DFT results

Compound  Case  Method  Remark  Result
hydroxylated monoclinic HfO2(-111), with 2.3 terminal OH and 2.3 bridging OH per nm²  band of the Ru-C stretch of CH bonded to two C and Ru (2 modes per cell) at the reacting site after the step O-H* + Ru(EtCp)(dmpd) → O-Ru(EtCp)* + Hdmpd (dmpd = 2,4-dimethylpentadienyl), 1.3 nm² cell  r2SCAN+rVV10  such values missed their lab check in r2SCAN+rVV10; the product may have lower forms  intensity-weighted centroid of the harmonic frequencies 431 cm⁻¹; harmonic freq. (deuterated, H → D) 401 cm⁻¹
parallel bilayer of GaSe-type AlS in AbbA AbbA stacking  sites labeled bottom to top, uppercase for anions and lowercase for cations  rev-vdW-DF2  not checked against measurements  energy difference ΔE from the AbbA BccB stacking order 60.20 meV per unit cell; interlayer spacing d (between the facing atomic planes) 3.726 Å
cubic Y2O3  O vacancy defect adjacent to Si replacing Y (Vac(O)–Si(Y)), charge +1, C1 symmetry, local vibrational mode: the 3rd highest of 3, mainly a stretch of O-Si  HSE06 at r2SCAN's lattice  its lab check passed, but had no case like this; may lie within the host's longitudinal optical band  harm. freq. 662 cm⁻¹
rutile SnO2, clean (110) surface  ordered monolayer of the carboxylic acid C7HF5O2 (R-COOH → RCOO* + H*, R = pentafluorophenyl, H* on a surface anion), coverage 3.11 molecules nm⁻², 2 per surface cell  rev-vdW-DF2  not checked against measurements; sensitive to the slab's thickness  reaction energy per molecule relative to the uncoated surface and gas-phase molecules (negative = favorable) -2.68 eV; area-normalized reaction energy with respect to the uncoated substrate and the vapor (negative values favorable) -8.3 eV/nm²